| Compound | Case | Theory | Remark | Result |
|---|---|---|---|---|
| a free-standing (111) film of 10 cation layers cut from polar orthorhombic (Pca21) ZrO2 | polar axis c, with 4 H2O taken up on each face and 1 × (H⁺ taken off on the positive face and H⁺ added on the negative face) per 46 Å² cell | r2SCAN+rVV10 | not checked against measurements | change from the bulk in the spacing between cation layers 7 and 8 (counted from the polarization's positive face) 0.0 %; change from the bulk in the spacing between cation layers 8 and 9 (counted from the polarization's positive face) -0.1 %; change from the bulk in the spacing between cation layers 9 and 10 (counted from the polarization's positive face) -0.3 % |
| freestanding (101)-oriented HfO2 thin film 12 cation layers thick, cut from the ferroelectric orthorhombic Pca2_1 phase | polar axis [001], coverage of 3 H2O per 36 Å² on each face, with 1 H⁺ per 36 Å² shifted from the positive face to the negative face | r2SCAN+rVV10 | not checked against measurements | change from the bulk in the spacing between cation layers 7 and 8 (counted from the polarization's positive face) -0.2 %; change from the bulk in the spacing between cation layers 8 and 9 (counted from the polarization's positive face) 0.0 %; change from the bulk in the spacing between cation layers 9 and 10 (counted from the polarization's positive face) -0.3 %; change from the bulk in the spacing between cation layers 10 and 11 (counted from the polarization's positive face) 0.3 %; change from the bulk in the spacing between cation layers 11 and 12 (counted from the polarization's positive face) -2.1 % |
| freestanding (111)-oriented Hf0.5Zr0.5O2 thin film 8 cation layers thick, cut from the ferroelectric orthorhombic Pca2_1 phase | [001] polar axis, Hf and Zr on alternating atomic planes, adsorption of 4 H2O per face plus transfer of 1 H⁺ from the positive to the negative face in each 45 Å² cell | r2SCAN+rVV10 | not checked against measurements | change from the bulk in the spacing between cation layers 7 and 8 (counted from the polarization's positive face) -0.3 % |